Relaxed structures from a DFT study of Be on Si's site at the C core of the Lomer edge dislocation in SiC (F-43m)

They can include metastable forms and reference structures, such as a clean host or a free molecule. Learned potentials proposed many of the starting structures, and made any amorphous part.

The defect in the dipole's cell (BeC280Si279, charge -2), relaxed in r2SCAN:
560
Lattice="15.3561 -15.482 -1.5404 15.3562 15.482 1.5401 0 0 12.3218" pbc="T T T"
Si 15.321 -13.817 0
C 16.978 -12.721 0
C 13.927 -12.645 0
Si 15.753 -9.396 0
Si 18.835 -9.439 0
Si 12.739 -9.324 0
Si 9.729 -9.216 0
C 20.434 -8.355 0
C 14.278 -8.267 0
C 17.317 -8.304 0
C 8.188 -8.199 0
C 11.27 -8.212 0
Si 6.65 -5.166 0
Si 9.727 -5.166 0
Si 12.736 -5.075 0
Si 15.735 -4.989 0
Si 18.834 -4.942 0.002
Si 22.003 -4.86 0.003
Si 25.086 -4.86 0.003
C 8.188 -4.18 0
C 5.181 -4.062 0
C 11.196 -4.062 0
C 14.162 -3.909 0
C 17.212 -3.861 0
C 20.339 -3.792 0.002
C 26.75 -3.792 0.002
C 23.545 -3.736 -0.013
Si 7.039 -1.041 0
Si 9.338 -1.042 0
Si 4.181 -0.677 0
Si 12.195 -0.677 0
Si 1.131 -0.581 0.001
Si 15.246 -0.581 0.001
Si 18.352 -0.512 0.004
Si 28.737 -0.512 0.004
Si 21.547 -0.391 0.032
Si 25.542 -0.391 0.032
C 15.082 -14.9 1.541
Si 14.08 -11.564 1.54
Si 17.129 -11.629 1.54
C 18.764 -10.56 1.54
C 15.67 -10.487 1.541
C 12.679 -10.377 1.54
Si 8.188 -7.189 1.54
Si 11.273 -7.192 1.54
Si 14.29 -7.198 1.54
Si 17.333 -7.189 1.54
Si 20.448 -7.194 1.54
Si 23.544 -7.198 1.54
C 6.642 -6.18 1.54
C 9.735 -6.18 1.54
C 12.777 -6.122 1.54
C 15.788 -6.084 1.54
C 18.869 -6.075 1.54
C 21.99 -6.041 1.54
Si 8.188 -3.178 1.54
Si 5.253 -3.019 1.54
Si 11.123 -3.019 1.54
Si 14.036 -2.822 1.54
Si 17.088 -2.754 1.54
Be 23.547 -2.655 1.54
Si 20.264 -2.642 1.54
Si 26.826 -2.643 1.54
C 6.774 -2.051 1.54
C 9.603 -2.052 1.54
C 3.937 -1.76 1.54
C 12.439 -1.76 1.54
C 15.45 -1.669 1.54
C 18.526 -1.608 1.54
C 28.563 -1.608 1.54
C 21.668 -1.445 1.54
C 25.419 -1.446 1.54
Si 6.239 1.436 1.54
Si 10.138 1.436 1.54
Si 3.054 1.6 1.54
Si 13.323 1.6 1.54
Si 16.412 1.665 1.54
Si 19.43 1.757 1.54
Si 27.659 1.757 1.54
Si 22.255 2.07 1.54
Si 24.834 2.069 1.54
C 8.188 2.408 1.54
C 4.785 2.655 1.54
C 11.591 2.655 1.54
C 14.755 2.76 1.54
C 17.806 2.837 1.54
C 20.7 3.044 1.54
C 26.388 3.044 1.54
C 23.544 3.314 1.54
Si 6.625 5.95 1.54
Si 9.751 5.95 1.54
Si 12.898 6.043 1.54
Si 15.98 6.086 1.54
Si 18.993 6.158 1.54
Si 22.003 6.266 1.54
C 8.188 7.107 1.54
C 11.299 7.127 1.54
C 14.416 7.178 1.54
C 17.455 7.215 1.54
C 20.462 7.271 1.54
Si 18.997 10.407 1.54
Si 12.899 10.54 1.542
Si 15.997 10.493 1.54
C 14.521 11.621 1.541
C 17.571 11.573 1.54
Si 21.547 -0.392 3.048
Si 25.542 -0.392 3.048
Si 15.318 -13.818 3.08
C 16.976 -12.722 3.081
C 13.925 -12.646 3.083
Si 15.753 -9.396 3.081
Si 18.834 -9.439 3.08
Si 12.739 -9.324 3.08
Si 9.729 -9.215 3.08
C 20.434 -8.355 3.08
C 14.278 -8.267 3.081
C 17.317 -8.304 3.08
C 8.188 -8.199 3.081
C 11.27 -8.211 3.081
Si 6.65 -5.166 3.08
Si 9.727 -5.166 3.08
Si 12.736 -5.075 3.08
Si 15.735 -4.989 3.08
Si 18.834 -4.942 3.078
Si 22.003 -4.86 3.077
Si 25.086 -4.86 3.077
C 8.188 -4.18 3.08
C 5.181 -4.062 3.08
C 11.196 -4.062 3.08
C 14.162 -3.909 3.08
C 17.212 -3.861 3.08
C 20.339 -3.792 3.078
C 26.75 -3.792 3.078
C 23.545 -3.736 3.093
Si 7.039 -1.041 3.08
Si 9.338 -1.042 3.08
Si 4.181 -0.677 3.08
Si 12.195 -0.677 3.08
Si 1.131 -0.581 3.079
Si 15.246 -0.581 3.079
Si 18.352 -0.512 3.076
Si 28.737 -0.512 3.076
C 5.902 0.376 3.08
C 10.474 0.376 3.08
C 2.808 0.516 3.081
C 13.569 0.517 3.08
C 16.651 0.582 3.081
C 19.737 0.692 3.087
C 27.352 0.692 3.087
C 22.722 1.058 3.079
C 24.367 1.058 3.079
Si 8.188 3.58 3.08
Si 4.912 3.764 3.08
Si 11.464 3.764 3.08
Si 14.603 3.853 3.081
Si 17.653 3.918 3.081
Si 20.61 4.091 3.08
Si 26.479 4.091 3.08
Si 23.544 4.275 3.079
C 6.599 4.782 3.081
C 9.778 4.782 3.081
C 12.968 4.922 3.081
C 16.063 4.995 3.081
C 19.054 5.106 3.081
C 22.015 5.264 3.081
C 25.074 5.264 3.08
Si 11.285 8.288 3.081
Si 14.4 8.292 3.081
Si 17.443 8.284 3.08
Si 20.459 8.29 3.08
C 9.743 9.441 3.08
C 12.864 9.407 3.08
C 15.945 9.398 3.08
C 18.955 9.36 3.08
Si 14.644 12.728 3.08
Si 17.696 12.66 3.08
C 16.283 13.813 3.08
C 15.072 -14.904 4.62
Si 14.078 -11.565 4.621
Si 17.128 -11.63 4.621
C 18.763 -10.561 4.621
C 15.669 -10.488 4.622
C 12.678 -10.377 4.621
Si 8.188 -7.189 4.621
Si 11.273 -7.192 4.621
Si 14.29 -7.198 4.621
Si 17.332 -7.19 4.62
Si 20.443 -7.201 4.621
Si 23.544 -7.203 4.621
C 6.642 -6.18 4.621
C 9.735 -6.18 4.621
C 12.777 -6.121 4.621
C 15.788 -6.084 4.621
C 18.868 -6.076 4.62
C 21.983 -6.047 4.623
Si 8.188 -3.177 4.62
Si 5.251 -3.019 4.62
Si 11.125 -3.019 4.62
Si 14.042 -2.823 4.62
Si 17.101 -2.758 4.618
Si 20.266 -2.669 4.61
Si 26.823 -2.669 4.61
Si 23.545 -2.574 4.567
C 6.773 -2.051 4.621
C 9.604 -2.052 4.621
C 3.933 -1.76 4.62
C 12.444 -1.76 4.62
C 15.461 -1.67 4.62
C 18.555 -1.61 4.619
C 28.533 -1.61 4.619
C 21.768 -1.485 4.613
C 25.321 -1.485 4.613
Si 6.238 1.436 4.621
Si 10.139 1.436 4.621
Si 3.052 1.599 4.621
Si 13.325 1.599 4.62
Si 16.414 1.664 4.62
Si 19.432 1.757 4.617
Si 27.657 1.757 4.617
Si 22.254 2.07 4.613
Si 24.835 2.07 4.613
C 8.188 2.408 4.621
C 4.784 2.655 4.621
C 11.592 2.655 4.621
C 14.757 2.76 4.621
C 17.808 2.836 4.623
C 20.701 3.045 4.621
C 26.388 3.045 4.621
C 23.545 3.313 4.62
Si 6.625 5.95 4.621
Si 9.751 5.95 4.621
Si 12.898 6.043 4.621
Si 15.98 6.086 4.621
Si 18.994 6.158 4.621
Si 22.004 6.267 4.62
C 8.188 7.107 4.621
C 11.299 7.127 4.621
C 14.416 7.178 4.621
C 17.455 7.216 4.621
C 20.462 7.271 4.621
Si 18.997 10.407 4.621
Si 12.899 10.54 4.619
Si 15.997 10.493 4.62
C 14.521 11.621 4.62
C 17.571 11.573 4.62
Si 21.558 -0.381 6.15
Si 25.531 -0.381 6.15
Si 15.314 -13.821 6.161
C 13.919 -12.651 6.161
C 16.972 -12.724 6.161
Si 15.752 -9.396 6.161
Si 18.832 -9.442 6.161
Si 12.739 -9.324 6.161
Si 9.729 -9.215 6.161
C 20.432 -8.358 6.162
C 14.277 -8.266 6.161
C 17.316 -8.304 6.161
C 8.188 -8.199 6.161
C 11.27 -8.211 6.161
Si 6.65 -5.165 6.161
Si 9.727 -5.165 6.161
Si 12.737 -5.075 6.161
Si 15.736 -4.989 6.16
Si 18.828 -4.947 6.159
Si 21.975 -4.882 6.156
Si 25.114 -4.882 6.155
C 8.188 -4.18 6.161
C 5.18 -4.061 6.161
C 11.197 -4.062 6.161
C 14.164 -3.908 6.161
C 17.215 -3.861 6.16
C 20.341 -3.792 6.159
C 26.748 -3.793 6.16
C 23.544 -3.694 6.162
Si 7.039 -1.041 6.161
Si 9.338 -1.042 6.161
Si 4.178 -0.678 6.161
Si 12.199 -0.678 6.161
Si 1.125 -0.583 6.16
Si 15.252 -0.583 6.16
Si 18.36 -0.518 6.158
Si 28.729 -0.518 6.158
C 5.9 0.375 6.161
C 10.476 0.375 6.161
C 2.803 0.515 6.161
C 13.574 0.515 6.161
C 16.661 0.578 6.16
C 19.758 0.674 6.16
C 27.331 0.675 6.16
C 22.725 1.062 6.16
C 24.364 1.062 6.16
Si 8.188 3.579 6.161
Si 4.911 3.763 6.161
Si 11.466 3.763 6.161
Si 14.605 3.852 6.161
Si 17.655 3.917 6.162
Si 20.61 4.092 6.16
Si 26.479 4.092 6.16
Si 23.545 4.275 6.159
C 6.598 4.781 6.161
C 9.779 4.781 6.161
C 12.969 4.921 6.161
C 16.064 4.994 6.162
C 19.055 5.105 6.161
C 22.015 5.264 6.161
C 25.074 5.264 6.161
Si 11.29 8.281 6.162
Si 14.401 8.291 6.16
Si 17.443 8.284 6.161
Si 20.46 8.29 6.161
C 9.749 9.435 6.163
C 12.865 9.406 6.16
C 15.945 9.398 6.161
C 18.955 9.361 6.161
Si 14.632 12.724 6.158
Si 17.691 12.659 6.16
C 16.272 13.812 6.16
C 15.071 -14.904 7.701
Si 14.078 -11.565 7.7
Si 17.127 -11.631 7.701
C 18.762 -10.563 7.701
C 15.668 -10.488 7.7
C 12.678 -10.377 7.701
Si 8.188 -7.189 7.701
Si 11.273 -7.192 7.701
Si 14.29 -7.198 7.701
Si 17.331 -7.192 7.701
Si 20.441 -7.203 7.701
Si 23.544 -7.207 7.701
C 6.642 -6.179 7.701
C 9.735 -6.179 7.701
C 12.778 -6.121 7.701
C 15.788 -6.084 7.701
C 18.869 -6.076 7.701
C 21.989 -6.04 7.701
Si 8.188 -3.177 7.701
Si 5.251 -3.019 7.701
Si 11.126 -3.019 7.701
Si 14.043 -2.823 7.701
Si 17.101 -2.759 7.701
Si 20.264 -2.671 7.701
Si 26.825 -2.671 7.701
Si 23.545 -2.552 7.701
C 6.773 -2.051 7.701
C 9.604 -2.051 7.701
C 3.932 -1.76 7.701
C 12.445 -1.76 7.701
C 15.464 -1.671 7.701
C 18.559 -1.612 7.701
C 28.53 -1.612 7.701
C 21.772 -1.484 7.701
C 25.317 -1.484 7.701
Si 6.236 1.435 7.701
Si 10.14 1.435 7.701
Si 3.049 1.598 7.701
Si 13.327 1.598 7.701
Si 16.419 1.661 7.701
Si 19.44 1.752 7.701
Si 27.649 1.752 7.701
Si 22.255 2.073 7.701
Si 24.834 2.073 7.701
C 8.188 2.407 7.701
C 4.782 2.654 7.701
C 11.594 2.654 7.701
C 14.761 2.758 7.701
C 17.814 2.831 7.701
C 20.702 3.044 7.701
C 26.387 3.044 7.701
C 23.544 3.314 7.701
Si 6.624 5.947 7.702
Si 9.752 5.947 7.702
Si 12.9 6.04 7.702
Si 15.981 6.086 7.701
Si 18.994 6.158 7.701
Si 22.004 6.267 7.701
C 8.188 7.105 7.702
C 11.301 7.124 7.702
C 14.417 7.177 7.701
C 17.455 7.216 7.701
C 20.463 7.271 7.701
Si 18.996 10.407 7.701
Si 12.904 10.535 7.699
Si 15.997 10.493 7.7
C 14.518 11.621 7.701
C 17.569 11.574 7.701
Si 15.318 -13.819 9.242
C 16.975 -12.723 9.241
C 13.925 -12.646 9.238
Si 15.752 -9.397 9.241
Si 18.832 -9.442 9.24
Si 12.739 -9.324 9.241
Si 9.729 -9.215 9.241
C 20.432 -8.358 9.24
C 14.277 -8.267 9.241
C 17.316 -8.305 9.241
C 8.188 -8.199 9.241
C 11.27 -8.211 9.241
Si 6.65 -5.165 9.241
Si 9.727 -5.165 9.241
Si 12.737 -5.075 9.241
Si 15.736 -4.989 9.242
Si 18.828 -4.947 9.243
Si 21.974 -4.882 9.246
Si 25.114 -4.882 9.246
C 8.188 -4.18 9.241
C 5.18 -4.061 9.241
C 11.197 -4.062 9.241
C 14.164 -3.908 9.241
C 17.215 -3.861 9.242
C 20.341 -3.792 9.242
C 26.748 -3.793 9.242
C 23.545 -3.694 9.24
Si 7.039 -1.041 9.241
Si 9.338 -1.042 9.241
Si 4.178 -0.678 9.242
Si 12.199 -0.678 9.241
Si 1.125 -0.583 9.242
Si 15.252 -0.583 9.242
Si 18.36 -0.518 9.244
Si 28.729 -0.518 9.244
C 5.9 0.375 9.241
C 10.476 0.375 9.241
C 2.803 0.515 9.242
C 13.574 0.515 9.241
C 16.661 0.578 9.242
C 19.758 0.674 9.242
C 27.331 0.675 9.242
C 22.725 1.062 9.242
C 24.364 1.062 9.242
Si 8.188 3.578 9.241
Si 4.91 3.762 9.241
Si 11.466 3.762 9.241
Si 14.606 3.851 9.241
Si 17.655 3.917 9.241
Si 20.61 4.092 9.242
Si 26.479 4.092 9.242
Si 23.544 4.275 9.243
C 6.598 4.78 9.241
C 9.779 4.78 9.241
C 12.971 4.919 9.241
C 16.065 4.994 9.24
C 19.055 5.105 9.241
C 22.015 5.264 9.241
C 25.074 5.264 9.241
Si 11.292 8.279 9.241
Si 14.402 8.29 9.241
Si 17.443 8.284 9.241
Si 20.459 8.29 9.241
C 9.744 9.442 9.241
C 12.864 9.406 9.241
C 15.944 9.398 9.241
C 18.955 9.361 9.241
Si 14.631 12.723 9.241
Si 17.689 12.659 9.241
C 16.269 13.811 9.241
Si 21.558 -0.381 9.252
Si 25.531 -0.381 9.252
C 15.082 -14.9 10.781
Si 14.079 -11.564 10.781
Si 17.129 -11.63 10.781
C 18.764 -10.56 10.781
C 15.67 -10.487 10.781
C 12.679 -10.377 10.781
Si 8.188 -7.189 10.781
Si 11.273 -7.192 10.781
Si 14.29 -7.198 10.781
Si 17.331 -7.191 10.782
Si 20.443 -7.201 10.781
Si 23.544 -7.203 10.781
C 6.642 -6.18 10.781
C 9.735 -6.18 10.781
C 12.777 -6.122 10.781
C 15.788 -6.084 10.781
C 18.868 -6.076 10.782
C 21.983 -6.047 10.779
Si 8.188 -3.177 10.782
Si 5.251 -3.019 10.782
Si 11.125 -3.019 10.782
Si 14.042 -2.823 10.782
Si 17.101 -2.758 10.784
Si 20.266 -2.669 10.792
Si 26.823 -2.669 10.792
Si 23.544 -2.574 10.835
C 6.773 -2.051 10.781
C 9.604 -2.052 10.781
C 3.933 -1.76 10.782
C 12.444 -1.76 10.782
C 15.461 -1.67 10.782
C 18.555 -1.61 10.783
C 28.534 -1.61 10.783
C 21.768 -1.485 10.789
C 25.321 -1.485 10.789
Si 6.238 1.436 10.781
Si 10.139 1.435 10.782
Si 3.052 1.599 10.782
Si 13.325 1.599 10.782
Si 16.415 1.663 10.782
Si 19.432 1.757 10.785
Si 27.657 1.757 10.785
Si 22.254 2.07 10.789
Si 24.835 2.07 10.789
C 8.188 2.407 10.781
C 4.784 2.655 10.781
C 11.592 2.654 10.782
C 14.758 2.759 10.781
C 17.808 2.836 10.779
C 20.701 3.045 10.781
C 26.388 3.045 10.781
C 23.544 3.313 10.782
Si 6.624 5.947 10.781
Si 9.752 5.947 10.781
Si 12.9 6.04 10.781
Si 15.981 6.085 10.781
Si 18.994 6.158 10.781
Si 22.004 6.267 10.782
C 8.188 7.105 10.78
C 11.301 7.124 10.78
C 14.417 7.177 10.781
C 17.455 7.215 10.781
C 20.462 7.271 10.781
Si 18.996 10.407 10.782
Si 12.905 10.534 10.783
Si 15.997 10.493 10.782
C 14.518 11.621 10.782
C 17.569 11.574 10.782
C 5.902 0.376 12.322
C 10.474 0.376 12.322
C 2.807 0.516 12.322
C 13.569 0.516 12.322
C 16.651 0.582 12.321
C 19.737 0.692 12.315
C 27.352 0.692 12.315
C 22.722 1.058 12.323
C 24.367 1.058 12.323
Si 8.188 3.58 12.322
Si 4.912 3.763 12.322
Si 11.465 3.763 12.322
Si 14.604 3.852 12.322
Si 17.653 3.918 12.321
Si 20.61 4.091 12.322
Si 26.479 4.091 12.322
Si 23.544 4.275 12.322
C 6.598 4.781 12.322
C 9.778 4.781 12.322
C 12.968 4.921 12.322
C 16.063 4.995 12.321
C 19.054 5.105 12.321
C 22.015 5.264 12.321
C 25.074 5.264 12.321
Si 11.29 8.281 12.321
Si 14.401 8.291 12.322
Si 17.443 8.284 12.322
Si 20.459 8.29 12.322
C 9.749 9.435 12.32
C 12.865 9.406 12.322
C 15.945 9.398 12.322
C 18.955 9.361 12.321
Si 14.632 12.724 12.324
Si 17.691 12.659 12.322
C 16.272 13.812 12.322
